Simulation summary

Crystal  Symmetry  Case  Functional  Remark  Surface energy [J/m²]
boron subarsenide (0001)  R-3m, rhombohedral  film thickness 7.9 Å  r2SCAN  doubtful: it includes the strain energy of another functional's geometry  2.71